At the r2SCAN+rVV10 level, Al<sub>0.67</sub>Sc<sub>0.33</sub>N (wurtzite), Zn content 4.17% and Si content 4.17% of cation sites (unstressed, disorder represented by a single Al<sub>28</sub>Sc<sub>16</sub>Si<sub>2</sub>Zn<sub>2</sub>N<sub>48</sub> quasirandom cell) (remark: this method missed its lab check) shows a thickness-mode electromechanical coupling coefficient kt² of 20.1 %. At the r2SCAN+rVV10 level, GaN (wurtzite), Y content 16.7% of cation sites ((0001) thin film under 0% biaxial strain, one quasirandom Ga<sub>40</sub>Y<sub>8</sub>N<sub>48</sub> supercell) (remark: not checked against measurements) shows a thickness-mode electromechanical coupling coefficient kt² of 5.5 %. At the DFT (LDA) level, AlN (wurtzite), Ca content 16.7% and Ti content 16.7% of cation sites ((0001) thin film under -1% biaxial strain, one quasirandom Al<sub>32</sub>Ca<sub>8</sub>Ti<sub>8</sub>N<sub>48</sub> supercell) (remark: the same calculation in r2SCAN+rVV10 missed its lab check) shows a thickness-mode electromechanical coupling coefficient kt² of 7.6 %. At the r2SCAN+rVV10 level, AlN (wurtzite), Gd content 16.7% of cation sites ((0001) thin film under -2% biaxial strain, one quasirandom Al<sub>40</sub>Gd<sub>8</sub>N<sub>48</sub> supercell) (remark: this method missed its lab check) shows a thickness-mode electromechanical coupling coefficient kt² of 4.1 %. According to DFT (r2SCAN), wurtzite AlN with Sr on 25% of the cation sites and Hf on 25% of the cation sites (stress-free, one quasi-random Al24Sr12Hf12N48 cell) (remark: the same calculation in r2SCAN+rVV10 missed its lab check) has a thickness-mode electromechanical coupling coefficient kt² of 11.3 %. At the hybrid DFT (HSE06) level, AlN (wurtzite), Nd content 16.7% of cation sites (unstressed, disorder represented by a single Al<sub>40</sub>Nd<sub>8</sub>N<sub>48</sub> quasirandom cell) (remark: the same calculation in r2SCAN+rVV10 missed its lab check) shows a thickness-mode electromechanical coupling coefficient kt² of 5.4 %. According to DFT-PBEsol, ZnS (wurtzite), Cd content 25% of cation sites (unstressed, disorder represented by a single Zn<sub>36</sub>Cd<sub>12</sub>S<sub>48</sub> quasirandom cell) (remark: not checked against measurements) has a thickness-mode electromechanical coupling coefficient kt² of 0.6 %. According to r2SCAN+rVV10, AlN (wurtzite), Sc content 41.7% of cation sites ((0001) thin film under +3% biaxial strain, one quasirandom Al<sub>28</sub>Sc<sub>20</sub>N<sub>48</sub> supercell) (remark: this method missed its lab check; functionals disagree widely) has a thickness-mode electromechanical coupling coefficient kt² of 51.3 %. According to hybrid DFT (HSE06), defective WZ ZnO with an uncompensated vacancy fraction of 4.17% on the O sublattice (Zn<sub>48</sub>O<sub>46</sub> cell at its equilibrium lattice parameters) (remark: not checked against measurements) has a thickness-mode electromechanical coupling coefficient kt² of 6.0 %. At the DFT (LDA) level, Al<sub>0.67</sub>Sc<sub>0.33</sub>N (wurtzite), B content 8.33% of cation sites ((0001) thin film under 0% biaxial strain, one quasirandom Al<sub>28</sub>Sc<sub>16</sub>B<sub>4</sub>N<sub>48</sub> supercell) (remark: the same calculation in r2SCAN+rVV10 missed its lab check) shows a thickness-mode electromechanical coupling coefficient kt² of 18.8 %. According to DFT (r2SCAN), Al<sub>0.67</sub>Sc<sub>0.33</sub>N (wurtzite), Ga content 8.33% of cation sites ((0001) thin film under 0% biaxial strain, one quasirandom Al<sub>28</sub>Sc<sub>16</sub>Ga<sub>4</sub>N<sub>48</sub> supercell) (remark: the same calculation in r2SCAN+rVV10 missed its lab check) has a thickness-mode electromechanical coupling coefficient kt² of 18.2 %. At the DFT-PBEsol level, wurtzite ZnO with Li on 16.7% of the cation sites and Sc on 16.7% of the cation sites (stress-free, one quasi-random Zn32Li8Sc8O48 cell) (remark: not checked against measurements) shows a thickness-mode electromechanical coupling coefficient kt² of 26.2 %. At the r2SCAN+rVV10 level, wurtzite AlN with Be on 25% of the cation sites and Sn on 25% of the cation sites (stress-free, one quasi-random Al24Be12Sn12N48 cell) (remark: this method missed its lab check) shows a thickness-mode electromechanical coupling coefficient kt² of 7.0 %. At the r2SCAN+rVV10 level, wurtzite Zn<sub>0.67</sub>Mg<sub>0.33</sub>O with aluminum substituted on 12.5% of cation sites and a compensating cation-vacancy concentration of 6.25% of cation sites (unstressed, disorder represented by a single Zn<sub>23</sub>Mg<sub>16</sub>Al<sub>6</sub>O<sub>48</sub> quasirandom cell) (remark: not checked against measurements) shows a thickness-mode electromechanical coupling coefficient kt² of 18.5 %. According to DFT (r2SCAN), AlN (wurtzite), Mg content 12.5% and Mo content 4.17% of cation sites (unstressed, disorder represented by a single Al<sub>40</sub>Mg<sub>6</sub>Mo<sub>2</sub>N<sub>48</sub> quasirandom cell) (remark: the same calculation in r2SCAN+rVV10 missed its lab check) has a thickness-mode electromechanical coupling coefficient kt² of 9.8 %. According to DFT-PBEsol, GaN (wurtzite), Lu content 33.3% of cation sites ((0001) thin film under 0% biaxial strain, one quasirandom Ga<sub>32</sub>Lu<sub>16</sub>N<sub>48</sub> supercell) (remark: not checked against measurements) has a thickness-mode electromechanical coupling coefficient kt² of 10.2 %. According to DFT (LDA), GaN (wurtzite), Zn content 6.25% and W content 2.08% of cation sites (unstressed, disorder represented by a single Ga<sub>44</sub>Zn<sub>3</sub>WN<sub>48</sub> quasirandom cell) (remark: not checked against measurements) has a thickness-mode electromechanical coupling coefficient kt² of 1.7 %. According to DFT (LDA), AlN (wurtzite), Sr content 12.5% and Sn content 12.5% of cation sites (unstressed, disorder represented by a single Al<sub>36</sub>Sr<sub>6</sub>Sn<sub>6</sub>N<sub>48</sub> quasirandom cell) (remark: the same calculation in r2SCAN+rVV10 missed its lab check) has a thickness-mode electromechanical coupling coefficient kt² of 5.2 %. According to r2SCAN+rVV10, GaN (wurtzite), Ca content 8.33% and Ta content 4.17% of cation sites (unstressed, disorder represented by a single Ga<sub>42</sub>Ca<sub>4</sub>Ta<sub>2</sub>N<sub>48</sub> quasirandom cell) (remark: not checked against measurements) has a thickness-mode electromechanical coupling coefficient kt² of 3.1 %. According to r2SCAN+rVV10, wurtzite AlN with O on 6.25% of the anion sites and compensating vacancies on 2.08% of the cation sites ((0001) film at -1% biaxial strain, Al47N45O3 cell) (remark: this method missed its lab check) has a thickness-mode electromechanical coupling coefficient kt² of 5.1 %. At the DFT (LDA) level, wurtzite Al0.75Sc0.25N with Y on 8.33% of the cation sites ((0001) film at -1% biaxial strain, one quasi-random Al32Sc12Y4N48 cell) (remark: the same calculation in r2SCAN+rVV10 missed its lab check) shows a thickness-mode electromechanical coupling coefficient kt² of 17.2 %. At the DFT (r2SCAN) level, ZnO (wurtzite), Cd content 16.7% of cation sites (unstressed, disorder represented by a single Zn<sub>40</sub>Cd<sub>8</sub>O<sub>48</sub> quasirandom cell) (remark: not checked against measurements) shows a thickness-mode electromechanical coupling coefficient kt² of 9.1 %. At the r2SCAN+rVV10 level, GaN (wurtzite), Mg content 8.33% and Ti content 8.33% of cation sites ((0001) thin film under 0% biaxial strain, one quasirandom Ga<sub>40</sub>Mg<sub>4</sub>Ti<sub>4</sub>N<sub>48</sub> supercell) (remark: not checked against measurements) shows a thickness-mode electromechanical coupling coefficient kt² of 2.7 %. At the DFT (LDA) level, wurtzite ZnO with Na on 4.17% of the cation sites and compensating vacancies on 2.08% of the O sites (stress-free, one quasi-random Zn46Na2O47 cell) (remark: not checked against measurements) shows a thickness-mode electromechanical coupling coefficient kt² of 8.3 %.